Calculated properties

With PET-OMat-S (machine-learned potential), we obtain for SrP6 [Fddd] (remark: doubtful: it relaxed to a cell whose proportions differ from the given one's by over 8%) an average volume per atom of 21.4 Å3/atom. With SevenNet-0 (machine-learned potential), we obtain for RbYSe₂ [R3̄m] an average volume per atom of 31.4 Å3/atom.